{"compound": "AgFeC2O6", "space_group": "R-3", "method": "revPBE", "remark": "not the ground state; doubtful: it includes the strain energy of another functional's geometry", "enthalpy of formation [eV atom⁻¹]": -1.06}
{"compound": "CoAgCu", "space_group": "P3m1", "method": "DFT-PBEsol", "enthalpy of formation [eV atom⁻¹]": 0.30}
{"compound": "trigonal Mo2HfCN2", "space_group": "P3m1", "method": "DFT-PBEsol", "enthalpy of formation [eV atom⁻¹]": -0.68}
{"compound": "trigonal CdHgZnSe3", "space_group": "P3m1", "method": "DFT-PBEsol", "enthalpy of formation [eV atom⁻¹]": -0.45}